Relaxed structures from a DFT study of interstitial F at the coincidence interface of tetragonal MoSi2(110) with two sheets of graphene

They can include metastable forms and reference structures, such as a clean host or a free molecule. Learned potentials proposed many of the starting structures, and made any amorphous part.

A periodic cell (C52FMo24Si48), relaxed in r2SCAN+rVV10 with the first 38 atoms held:
125
Lattice="9.0194 0 0 4.4882 7.8234 0 0.1431 -0.2157 21.3268" pbc="T T T"
C 0.229 -0.022 15.705
C 7.858 0.377 15.692
C 2.656 0.578 15.69
C 1.267 0.98 15.689
C 5.082 1.182 15.696
C 3.694 1.58 15.695
C 7.508 1.781 15.691
C 6.119 2.185 15.692
C 9.935 2.381 15.688
C 8.547 2.784 15.687
C 3.344 2.985 15.715
C 10.973 3.387 15.701
C 5.771 3.59 15.687
C 4.384 3.991 15.701
C 8.198 4.189 15.678
C 6.811 4.592 15.677
C 10.623 4.79 15.678
C 9.237 5.19 15.684
C 4.03 5.392 15.701
C 11.661 5.792 15.689
C 6.461 5.994 15.694
C 5.07 6.396 15.718
C 8.884 6.595 15.711
C 7.495 6.999 15.694
C 11.312 7.197 15.695
C 9.923 7.601 15.713
Si 2.821 0.325 19.046
Si 11.767 5.507 19.044
Si 7.336 0.313 19.058
Si 5.017 1.593 19.059
Si 9.534 1.587 19.059
Mo 2.789 2.919 19.106
Mo 7.305 2.905 19.115
Si 5.071 4.234 19.056
Si 9.578 4.234 19.067
Si 7.263 5.503 19.064
Mo 5.035 6.819 19.105
Mo 9.533 6.828 19.109
Si 2.651 0.522 2.212
Si 7.163 0.522 2.213
Si 4.891 1.819 2.21
Si 9.4 1.817 2.213
Mo 2.638 3.127 2.21
Mo 7.149 3.126 2.211
Si 4.898 4.435 2.212
Si 9.406 4.434 2.211
Si 7.135 5.73 2.215
Si 11.646 5.732 2.213
Mo 4.883 7.038 2.21
Mo 9.392 7.038 2.211
Mo 3.769 1.168 4.456
Mo 8.279 1.166 4.461
Si 1.512 2.478 4.458
Si 6.028 2.476 4.46
Si 3.758 3.776 4.452
Si 8.263 3.773 4.462
Mo 6.012 5.085 4.461
Mo 10.523 5.084 4.457
Si 3.767 6.392 4.467
Si 8.269 6.39 4.465
Si 5.993 7.681 4.465
Si 10.508 7.687 4.465
Si 2.659 0.543 6.711
Si 7.164 0.528 6.747
Si 4.879 1.814 6.726
Si 9.379 1.811 6.74
Mo 2.637 3.127 6.669
Mo 7.139 3.127 6.685
Si 4.899 4.431 6.731
Si 9.399 4.434 6.723
Si 7.122 5.72 6.745
Si 11.623 5.724 6.715
Mo 4.883 7.039 6.728
Mo 9.384 7.035 6.701
Mo 3.763 1.177 8.878
Mo 8.264 1.185 8.901
Si 6.077 2.439 8.948
Si 10.574 2.537 8.894
Mo 6 5.041 8.896
Mo 10.513 5.072 8.866
Si 3.719 6.283 8.91
Si 3.728 3.748 8.952
Si 8.241 3.746 8.955
Si 8.328 6.368 9
Si 6.156 7.555 8.952
Si 10.492 7.673 8.971
F 0.735 0.25 10.285
C 4.897 2.712 12.449
C 4.544 4.115 12.446
C 5.598 -0.096 12.463
C 4.21 0.304 12.467
C 8.025 0.506 12.514
C 6.636 0.907 12.476
C 9.063 1.51 12.542
C 3.857 1.709 12.463
C 2.467 2.109 12.506
C 6.285 2.311 12.466
C 8.71 2.912 12.498
C 7.323 3.313 12.474
C 11.136 3.514 12.482
C 9.749 3.916 12.477
C 3.156 4.516 12.46
C 6.974 4.717 12.457
C 5.584 5.121 12.454
C 9.399 5.32 12.457
C 8.011 5.722 12.467
C 11.827 5.922 12.468
C 10.438 6.324 12.459
C 5.235 6.524 12.524
C 12.865 6.924 12.508
C 7.657 7.125 12.499
C 1.433 1.108 12.57
C 6.273 7.526 12.564
Mo 3.916 0.957 21.303
Mo 8.428 0.953 21.305
Si 1.675 2.268 21.266
Si 6.185 2.267 21.268
Si 3.896 3.555 21.266
Si 8.406 3.554 21.27
Mo 6.162 4.866 21.306
Mo 10.673 4.868 21.305
Si 3.919 6.179 21.264
Si 8.428 6.181 21.269
Si 6.14 7.465 21.265
Si 10.649 7.466 21.267

A periodic cell (C52Mo24Si48), relaxed in r2SCAN+rVV10 with the first 38 atoms held:
124
Lattice="9.0194 0 0 4.4882 7.8234 0 0.1431 -0.2157 21.3268" pbc="T T T"
C 0.229 -0.022 15.705
C 7.858 0.377 15.692
C 2.656 0.578 15.69
C 1.267 0.98 15.689
C 5.082 1.182 15.696
C 3.694 1.58 15.695
C 7.508 1.781 15.691
C 6.119 2.185 15.692
C 9.935 2.381 15.688
C 8.547 2.784 15.687
C 3.344 2.985 15.715
C 10.973 3.387 15.701
C 5.771 3.59 15.687
C 4.384 3.991 15.701
C 8.198 4.189 15.678
C 6.811 4.592 15.677
C 10.623 4.79 15.678
C 9.237 5.19 15.684
C 4.03 5.392 15.701
C 11.661 5.792 15.689
C 6.461 5.994 15.694
C 5.07 6.396 15.718
C 8.884 6.595 15.711
C 7.495 6.999 15.694
C 11.312 7.197 15.695
C 9.923 7.601 15.713
Si 2.821 0.325 19.046
Si 11.767 5.507 19.044
Si 7.336 0.313 19.058
Si 5.017 1.593 19.059
Si 9.534 1.587 19.059
Mo 2.789 2.919 19.106
Mo 7.305 2.905 19.115
Si 5.071 4.234 19.056
Si 9.578 4.234 19.067
Si 7.263 5.503 19.064
Mo 5.035 6.819 19.105
Mo 9.533 6.828 19.109
Si 2.66 0.524 2.231
Si 7.17 0.523 2.23
Si 4.897 1.819 2.23
Si 9.407 1.819 2.231
Mo 2.646 3.127 2.229
Mo 7.156 3.126 2.23
Si 4.904 4.435 2.231
Si 9.414 4.435 2.231
Si 7.141 5.731 2.231
Si 11.652 5.731 2.23
Mo 4.89 7.038 2.23
Mo 9.399 7.039 2.229
Mo 3.779 1.171 4.488
Mo 8.289 1.17 4.489
Si 1.527 2.479 4.487
Si 6.037 2.478 4.488
Si 3.765 3.774 4.488
Si 8.274 3.774 4.488
Mo 6.023 5.082 4.489
Mo 10.533 5.083 4.488
Si 3.772 6.39 4.488
Si 8.281 6.391 4.488
Si 6.009 7.686 4.488
Si 10.518 7.686 4.488
Mo 2.646 3.126 6.729
Mo 7.155 3.126 6.731
Mo 4.891 7.036 6.732
Mo 9.399 7.04 6.73
Si 2.668 0.528 6.772
Si 7.179 0.528 6.769
Si 4.889 1.813 6.772
Si 9.4 1.812 6.768
Si 4.912 4.438 6.77
Si 9.423 4.44 6.767
Si 7.133 5.724 6.77
Si 11.643 5.726 6.768
Mo 3.776 1.172 8.939
Mo 8.296 1.168 8.935
Mo 6.022 5.074 8.938
Mo 10.529 5.089 8.928
Si 1.548 2.491 8.984
Si 6.062 2.485 9.001
Si 3.742 3.759 8.989
Si 8.255 3.762 8.981
Si 3.794 6.401 8.988
Si 8.297 6.405 8.986
Si 5.99 7.669 9.001
Si 10.498 7.681 8.987
C 7.819 0.432 12.347
C 8.858 1.438 12.345
C 3.654 1.638 12.346
C 5.378 5.048 12.346
C 4.006 0.232 12.356
C 6.431 0.835 12.366
C 1.228 1.035 12.364
C 2.263 2.039 12.365
C 6.081 2.24 12.37
C 4.693 2.641 12.36
C 8.505 2.844 12.371
C 7.119 3.243 12.376
C 10.932 3.441 12.38
C 9.544 3.845 12.379
C 4.34 4.043 12.361
C 2.952 4.443 12.373
C 6.77 4.647 12.355
C 9.195 5.25 12.374
C 7.807 5.652 12.368
C 11.623 5.848 12.369
C 10.234 6.252 12.371
C 5.029 6.453 12.367
C 12.661 6.851 12.365
C 7.456 7.053 12.37
C 6.067 7.455 12.37
C 9.884 7.656 12.371
Mo 3.92 0.958 21.313
Mo 8.432 0.954 21.314
Si 1.679 2.269 21.275
Si 6.189 2.267 21.277
Si 3.899 3.556 21.275
Si 8.409 3.554 21.279
Mo 6.166 4.867 21.316
Mo 10.676 4.868 21.314
Si 3.923 6.18 21.273
Si 8.431 6.182 21.277
Si 6.143 7.466 21.273
Si 10.652 7.466 21.275

A periodic cell (C52FMo24Si48), relaxed in r2SCAN+rVV10 with the first 38 atoms held:
125
Lattice="9.0194 0 0 4.4882 7.8234 0 0.1431 -0.2157 21.3268" pbc="T T T"
C 0.229 -0.022 15.705
C 7.858 0.377 15.692
C 2.656 0.578 15.69
C 1.267 0.98 15.689
C 5.082 1.182 15.696
C 3.694 1.58 15.695
C 7.508 1.781 15.691
C 6.119 2.185 15.692
C 9.935 2.381 15.688
C 8.547 2.784 15.687
C 3.344 2.985 15.715
C 10.973 3.387 15.701
C 5.771 3.59 15.687
C 4.384 3.991 15.701
C 8.198 4.189 15.678
C 6.811 4.592 15.677
C 10.623 4.79 15.678
C 9.237 5.19 15.684
C 4.03 5.392 15.701
C 11.661 5.792 15.689
C 6.461 5.994 15.694
C 5.07 6.396 15.718
C 8.884 6.595 15.711
C 7.495 6.999 15.694
C 11.312 7.197 15.695
C 9.923 7.601 15.713
Si 2.821 0.325 19.046
Si 11.767 5.507 19.044
Si 7.336 0.313 19.058
Si 5.017 1.593 19.059
Si 9.534 1.587 19.059
Mo 2.789 2.919 19.106
Mo 7.305 2.905 19.115
Si 5.071 4.234 19.056
Si 9.578 4.234 19.067
Si 7.263 5.503 19.064
Mo 5.035 6.819 19.105
Mo 9.533 6.828 19.109
Si 2.652 0.522 2.21
Si 7.166 0.523 2.21
Si 4.892 1.82 2.208
Si 9.403 1.818 2.213
Mo 2.64 3.126 2.21
Mo 7.151 3.126 2.21
Si 4.898 4.434 2.213
Si 9.408 4.434 2.21
Si 7.135 5.73 2.213
Si 11.648 5.731 2.212
Mo 4.885 7.037 2.208
Mo 9.394 7.038 2.208
Mo 3.77 1.171 4.454
Mo 8.284 1.168 4.458
Si 1.519 2.477 4.463
Si 6.029 2.48 4.458
Si 3.758 3.773 4.463
Si 8.266 3.773 4.461
Mo 6.012 5.085 4.46
Mo 10.527 5.081 4.456
Si 3.769 6.393 4.464
Si 8.271 6.385 4.457
Si 5.995 7.683 4.463
Si 10.515 7.687 4.45
Si 2.675 0.519 6.707
Si 7.163 0.53 6.726
Si 4.881 1.814 6.72
Si 9.387 1.819 6.741
Mo 2.633 3.125 6.699
Mo 7.146 3.124 6.683
Si 4.903 4.437 6.744
Si 9.405 4.433 6.726
Si 7.119 5.719 6.742
Si 11.63 5.718 6.715
Mo 4.886 7.041 6.724
Mo 9.395 7.037 6.667
Si 1.471 0.076 8.94
Mo 3.773 1.159 8.866
Mo 8.238 1.189 8.886
Si 6.016 2.539 8.932
Mo 6.015 5.06 8.902
Mo 10.519 5.085 8.873
Si 8.351 6.389 8.901
Si 12.673 6.414 8.908
Si 10.479 7.681 8.943
Si 10.55 2.546 9.002
Si 3.74 3.765 8.967
Si 8.23 3.774 8.966
F 5.956 6.829 10.272
C 10.762 4.758 12.437
C 10.409 6.163 12.449
C 4.181 0.143 12.492
C 2.791 0.544 12.536
C 6.608 0.744 12.454
C 5.219 1.146 12.461
C 9.038 1.345 12.483
C 7.647 1.748 12.455
C 2.443 1.95 12.489
C 10.075 2.351 12.474
C 4.871 2.551 12.469
C 3.482 2.953 12.47
C 7.297 3.152 12.477
C 5.91 3.553 12.484
C 9.722 3.754 12.45
C 8.334 4.155 12.477
C 3.133 4.357 12.458
C 5.56 4.959 12.518
C 4.17 5.36 12.495
C 7.983 5.561 12.516
C 9.02 6.563 12.488
C 12.838 6.764 12.505
C 11.449 7.164 12.465
C 0.369 -0.057 12.555
C 6.598 5.961 12.579
C 6.245 7.368 12.607
Mo 3.917 0.957 21.303
Mo 8.429 0.954 21.304
Si 1.676 2.269 21.266
Si 6.186 2.267 21.267
Si 3.897 3.556 21.266
Si 8.407 3.554 21.27
Mo 6.163 4.866 21.305
Mo 10.673 4.868 21.304
Si 3.92 6.179 21.264
Si 8.428 6.181 21.267
Si 6.141 7.466 21.265
Si 10.649 7.466 21.266

A slab (C52FMo24Si48), relaxed in r2SCAN+rVV10 with the first 38 atoms held:
125
Lattice="9.0194 0 0 4.4882 7.8234 0 0 0 30.99" pbc="T T F"
C 7.858 0.377 9.85
C 2.656 0.578 9.848
C 1.267 0.98 9.848
C 7.508 1.781 9.849
C 9.935 2.381 9.847
C 8.547 2.784 9.845
C 5.771 3.59 9.845
C 8.198 4.189 9.836
C 6.811 4.592 9.836
C 10.623 4.79 9.837
C 9.237 5.19 9.842
C 11.661 5.792 9.847
C 5.082 1.182 9.855
C 3.694 1.58 9.854
C 6.119 2.185 9.851
C 3.344 2.985 9.873
C 1.954 3.387 9.86
C 4.384 3.991 9.859
C 4.03 5.392 9.86
C 6.461 5.994 9.852
C 5.07 6.396 9.876
C 8.884 6.595 9.87
C 7.495 6.999 9.852
C 11.312 7.197 9.853
C 9.923 7.601 9.871
C 4.717 7.801 9.863
Si 2.821 0.325 13.205
Si 7.336 0.313 13.216
Si 5.017 1.593 13.217
Si 9.534 1.587 13.218
Si 5.071 4.234 13.215
Si 9.578 4.234 13.225
Si 7.263 5.503 13.223
Si 11.767 5.507 13.202
Mo 2.789 2.919 13.265
Mo 7.305 2.905 13.273
Mo 5.035 6.819 13.263
Mo 9.533 6.828 13.267
C 4.013 0.138 6.487
C 2.625 0.539 6.487
C 6.44 0.74 6.487
C 5.051 1.141 6.487
C 8.866 1.341 6.487
C 7.478 1.743 6.487
C 2.274 1.943 6.487
C 9.905 2.345 6.487
C 4.7 2.545 6.487
C 3.312 2.946 6.488
C 7.127 3.147 6.487
C 5.739 3.548 6.487
C 9.554 3.748 6.486
C 8.165 4.15 6.486
C 2.961 4.35 6.488
C 10.592 4.752 6.487
C 5.388 4.952 6.487
C 3.999 5.354 6.488
C 7.814 5.554 6.487
C 6.426 5.955 6.487
C 10.241 6.156 6.488
C 8.852 6.557 6.488
C 12.668 6.758 6.488
C 11.279 7.159 6.488
C 6.075 7.359 6.487
C 4.686 7.761 6.488
Si 1.679 2.27 15.435
Si 6.189 2.268 15.436
Si 3.899 3.557 15.435
Si 8.409 3.555 15.439
Si 3.922 6.18 15.433
Si 8.431 6.183 15.437
Si 6.143 7.466 15.434
Si 10.652 7.467 15.436
Mo 3.92 0.959 15.47
Mo 8.431 0.954 15.471
Mo 6.165 4.868 15.473
Mo 10.676 4.869 15.471
Si 2.802 0.308 17.717
Si 7.311 0.308 17.719
Si 5.04 1.605 17.717
Si 9.548 1.603 17.719
Mo 2.788 2.913 17.711
Mo 7.298 2.912 17.712
Si 5.047 4.221 17.718
Si 9.556 4.222 17.717
Si 7.286 5.518 17.721
Si 11.794 5.517 17.718
Mo 5.033 6.824 17.712
Mo 9.542 6.825 17.713
Mo 3.92 0.959 19.967
Mo 8.428 0.955 19.972
Si 1.667 2.264 19.972
Si 6.178 2.263 19.977
Si 3.907 3.561 19.972
Si 8.416 3.561 19.972
Mo 6.166 4.869 19.968
Mo 10.676 4.867 19.967
Si 3.912 6.177 19.977
Si 8.428 6.18 19.997
Si 6.151 7.472 19.971
Si 10.661 7.472 19.981
Mo 2.785 2.911 22.203
Mo 7.295 2.912 22.209
Si 5.053 4.224 22.245
Mo 5.03 6.822 22.209
Mo 9.533 6.819 22.214
Si 2.81 0.313 22.252
Si 7.311 0.309 22.287
Si 5.03 1.587 22.253
Si 9.545 1.602 22.251
Si 9.563 4.226 22.253
Si 7.276 5.512 22.263
Si 11.773 5.518 22.253
Mo 3.913 0.969 24.41
Mo 8.454 0.971 24.409
Si 6.198 2.244 24.448
Mo 6.157 4.864 24.415
Mo 10.68 4.857 24.41
Si 3.906 6.204 24.448
Si 1.695 2.281 24.479
Si 3.894 3.553 24.457
Si 8.388 3.559 24.468
Si 8.473 6.206 24.496
Si 6.135 7.449 24.468
Si 10.652 7.468 24.834
F 10.801 7.555 26.479

A slab (C52FMo24Si48), relaxed in r2SCAN+rVV10 with the first 38 atoms held:
125
Lattice="9.0194 0 0 4.4882 7.8234 0 0 0 30.99" pbc="T T F"
C 7.858 0.377 9.85
C 2.656 0.578 9.848
C 1.267 0.98 9.848
C 7.508 1.781 9.849
C 9.935 2.381 9.847
C 8.547 2.784 9.845
C 5.771 3.59 9.845
C 8.198 4.189 9.836
C 6.811 4.592 9.836
C 10.623 4.79 9.837
C 9.237 5.19 9.842
C 11.661 5.792 9.847
C 5.082 1.182 9.855
C 3.694 1.58 9.854
C 6.119 2.185 9.851
C 3.344 2.985 9.873
C 1.954 3.387 9.86
C 4.384 3.991 9.859
C 4.03 5.392 9.86
C 6.461 5.994 9.852
C 5.07 6.396 9.876
C 8.884 6.595 9.87
C 7.495 6.999 9.852
C 11.312 7.197 9.853
C 9.923 7.601 9.871
C 4.717 7.801 9.863
Si 2.821 0.325 13.205
Si 7.336 0.313 13.216
Si 5.017 1.593 13.217
Si 9.534 1.587 13.218
Si 5.071 4.234 13.215
Si 9.578 4.234 13.225
Si 7.263 5.503 13.223
Si 11.767 5.507 13.202
Mo 2.789 2.919 13.265
Mo 7.305 2.905 13.273
Mo 5.035 6.819 13.263
Mo 9.533 6.828 13.267
C 4.073 0.182 6.485
C 2.684 0.583 6.485
C 6.499 0.784 6.485
C 5.111 1.185 6.485
C 8.926 1.385 6.485
C 7.538 1.787 6.485
C 2.333 1.987 6.485
C 9.964 2.389 6.484
C 4.76 2.589 6.485
C 3.372 2.99 6.486
C 7.187 3.191 6.484
C 5.798 3.592 6.485
C 9.613 3.793 6.484
C 8.225 4.194 6.484
C 3.021 4.394 6.485
C 10.652 4.796 6.485
C 5.447 4.996 6.485
C 4.059 5.398 6.486
C 7.874 5.598 6.484
C 6.486 6 6.485
C 10.3 6.2 6.485
C 8.912 6.601 6.486
C 12.727 6.802 6.486
C 11.339 7.203 6.486
C 6.134 7.403 6.485
C 4.746 7.805 6.486
Si 1.679 2.27 15.433
Si 6.189 2.268 15.434
Si 3.899 3.556 15.433
Si 8.409 3.554 15.436
Si 3.923 6.18 15.431
Si 8.431 6.182 15.434
Si 6.143 7.466 15.431
Si 10.651 7.466 15.432
Mo 3.92 0.958 15.473
Mo 8.432 0.954 15.472
Mo 6.165 4.867 15.476
Mo 10.676 4.868 15.474
Si 2.803 0.308 17.714
Si 7.313 0.308 17.713
Si 5.04 1.604 17.714
Si 9.55 1.603 17.713
Mo 2.789 2.913 17.717
Mo 7.3 2.909 17.717
Si 5.048 4.22 17.718
Si 9.557 4.22 17.715
Si 7.283 5.515 17.718
Si 11.794 5.516 17.714
Mo 5.032 6.826 17.716
Mo 9.542 6.824 17.716
Mo 3.921 0.956 19.975
Mo 8.431 0.956 19.98
Si 1.671 2.265 19.969
Si 6.18 2.267 19.973
Si 3.909 3.561 19.977
Si 8.415 3.561 19.973
Mo 6.166 4.867 19.973
Mo 10.675 4.868 19.975
Si 3.917 6.174 19.972
Si 8.422 6.175 19.977
Si 6.151 7.469 19.972
Si 10.66 7.471 19.969
Si 2.813 0.314 22.248
Si 7.32 0.313 22.245
Si 5.03 1.598 22.248
Si 9.542 1.599 22.245
Mo 2.791 2.913 22.218
Mo 7.286 2.933 22.23
Si 9.567 4.226 22.248
Si 11.784 5.51 22.248
Mo 5.045 6.802 22.23
Mo 9.541 6.823 22.218
Si 5.061 4.228 22.266
Si 7.27 5.507 22.266
Mo 3.921 0.956 24.403
Mo 8.431 0.956 24.383
Mo 10.675 4.868 24.403
Si 6.217 2.229 24.477
Si 1.69 2.275 24.509
Si 3.862 3.534 24.464
Si 8.429 3.51 24.478
Si 3.902 6.225 24.477
Si 8.469 6.202 24.464
Si 6.115 7.506 24.478
Si 10.641 7.46 24.509
Mo 6.166 4.868 24.625
F 6.166 4.867 26.541

A slab (C52FMo24Si48), relaxed in r2SCAN+rVV10 with the first 38 atoms held:
125
Lattice="9.0194 0 0 4.4882 7.8234 0 0 0 30.99" pbc="T T F"
C 7.858 0.377 9.85
C 2.656 0.578 9.848
C 1.267 0.98 9.848
C 7.508 1.781 9.849
C 9.935 2.381 9.847
C 8.547 2.784 9.845
C 5.771 3.59 9.845
C 8.198 4.189 9.836
C 6.811 4.592 9.836
C 10.623 4.79 9.837
C 9.237 5.19 9.842
C 11.661 5.792 9.847
C 5.082 1.182 9.855
C 3.694 1.58 9.854
C 6.119 2.185 9.851
C 3.344 2.985 9.873
C 1.954 3.387 9.86
C 4.384 3.991 9.859
C 4.03 5.392 9.86
C 6.461 5.994 9.852
C 5.07 6.396 9.876
C 8.884 6.595 9.87
C 7.495 6.999 9.852
C 11.312 7.197 9.853
C 9.923 7.601 9.871
C 4.717 7.801 9.863
Si 2.821 0.325 13.205
Si 7.336 0.313 13.216
Si 5.017 1.593 13.217
Si 9.534 1.587 13.218
Si 5.071 4.234 13.215
Si 9.578 4.234 13.225
Si 7.263 5.503 13.223
Si 11.767 5.507 13.202
Mo 2.789 2.919 13.265
Mo 7.305 2.905 13.273
Mo 5.035 6.819 13.263
Mo 9.533 6.828 13.267
F 3.343 3.024 4.647
C 3.343 3.023 6.151
C 0.229 0.014 6.534
C 4.044 0.213 6.497
C 2.646 0.617 6.5
C 6.474 0.818 6.533
C 5.088 1.223 6.502
C 8.899 1.414 6.534
C 7.51 1.819 6.533
C 2.284 1.998 6.463
C 9.939 2.415 6.503
C 4.762 2.613 6.462
C 7.163 3.221 6.526
C 5.774 3.616 6.5
C 9.585 3.826 6.496
C 8.206 4.227 6.515
C 2.985 4.457 6.462
C 10.629 4.837 6.499
C 5.42 5.029 6.498
C 4.023 5.432 6.504
C 7.846 5.63 6.516
C 6.452 6.024 6.516
C 10.272 6.238 6.525
C 8.879 6.642 6.516
C 12.696 6.836 6.534
C 11.311 7.237 6.533
C 6.102 7.433 6.527
Si 1.679 2.269 15.435
Si 6.189 2.268 15.436
Si 3.899 3.556 15.435
Si 8.409 3.554 15.438
Si 3.922 6.18 15.432
Si 8.431 6.182 15.437
Si 6.143 7.466 15.433
Si 10.652 7.466 15.435
Mo 3.92 0.958 15.471
Mo 8.432 0.954 15.472
Mo 6.166 4.867 15.474
Mo 10.676 4.868 15.472
Si 2.802 0.308 17.717
Si 7.312 0.308 17.717
Si 5.04 1.605 17.717
Si 9.55 1.604 17.718
Mo 2.789 2.912 17.714
Mo 7.299 2.912 17.714
Si 5.046 4.22 17.718
Si 9.557 4.22 17.718
Si 7.284 5.516 17.718
Si 11.795 5.516 17.717
Mo 5.033 6.823 17.713
Mo 9.542 6.824 17.713
Mo 3.921 0.956 19.97
Mo 8.431 0.956 19.971
Si 1.67 2.264 19.976
Si 6.18 2.264 19.976
Si 3.907 3.56 19.976
Si 8.417 3.56 19.977
Mo 6.166 4.867 19.971
Mo 10.675 4.868 19.97
Si 3.914 6.176 19.976
Si 8.424 6.176 19.976
Si 6.151 7.471 19.976
Si 10.661 7.471 19.976
Mo 2.789 2.912 22.215
Mo 7.298 2.912 22.215
Mo 5.033 6.824 22.215
Mo 9.543 6.824 22.215
Si 2.812 0.314 22.256
Si 7.322 0.314 22.256
Si 5.031 1.598 22.256
Si 9.54 1.598 22.256
Si 5.056 4.225 22.256
Si 9.566 4.225 22.256
Si 7.275 5.51 22.256
Si 11.785 5.51 22.256
Mo 3.921 0.956 24.41
Mo 8.431 0.956 24.41
Mo 6.166 4.868 24.41
Mo 10.675 4.868 24.41
Si 1.69 2.276 24.489
Si 6.2 2.276 24.489
Si 3.887 3.548 24.489
Si 8.397 3.548 24.489
Si 3.934 6.187 24.489
Si 8.444 6.187 24.489
Si 6.131 7.46 24.489
Si 10.641 7.46 24.489
